| formula | symmetry | functional | formation energy from the elements [eV atom⁻¹] |
|---|---|---|---|
| RbSrH2F | P4/mmm | DFT (LDA) | -1.48 |
| Mg4HgS5 | R3m | DFT-r2SCAN | -1.37 |